Calculated properties

rhombohedral Pr7O8Te2 (R-3m) by r2SCAN+D4 -> shear modulus 43 GPa, Young's modulus (Y) 115 GPa
trigonal ErCuZn2O4 (P-3m1) by DFT (r2SCAN) -> shear modulus 41 GPa, Young's modulus (Y) 112 GPa
hexagonal Fe5Ga3C (P6_3/mcm) by DFT (r2SCAN) -> shear modulus 81 GPa, Young's modulus (Y) 203 GPa
tetragonal KPtGa6 (P4/mmm) by DFT (PBEsol) -> shear modulus 26 GPa, Young's modulus (Y) 69 GPa
tetragonal InGaBi2 (I-42d) by r2SCAN+rVV10 -> shear modulus 20 GPa, Young's modulus (Y) 51 GPa
trigonal Sc9Mg3O2 (P-3m1) by DFT (r2SCAN) -> shear modulus 50 GPa, Young's modulus (Y) 122 GPa
cubic KTeO3 (Fm-3m) by r2SCAN+rVV10 -> shear modulus 90 GPa, Young's modulus (Y) 225 GPa
Co3Ir (P63/mmc) by DFT (r2SCAN) -> shear modulus 85 GPa, Young's modulus (Y) 228 GPa
S4O11 (P21) by DFT (r2SCAN) -> shear modulus 5 GPa, Young's modulus (Y) 12 GPa
tetragonal titanium monosilicide (I4_1/amd) by DFT (r2SCAN) -> shear modulus 96 GPa, Young's modulus (Y) 238 GPa; vs lab value: TiSi (Pnma): Young's modulus 214.84 GPa
orthorhombic MgPtSi (Pnma) by DFT (r2SCAN) -> shear modulus 44 GPa, Young's modulus (Y) 118 GPa
TiSn4O6 (P-421c) by DFT (PBEsol) -> shear modulus 13 GPa, Young's modulus (Y) 35 GPa
monoclinic Ti20V3O48 (Cm) by r2SCAN+U -> shear modulus 99 GPa, Young's modulus (Y) 254 GPa
Ni2Cu2Zn3Ge (Pn-3m) by r2SCAN+rVV10 -> shear modulus 44 GPa, Young's modulus (Y) 122 GPa
monoclinic Rh4GeSbAs2 (Pm) by r2SCAN+rVV10 -> shear modulus 70 GPa, Young's modulus (Y) 185 GPa
cubic LiAuAl2 (Fm-3m) by DFT (r2SCAN) -> shear modulus 30 GPa, Young's modulus (Y) 82 GPa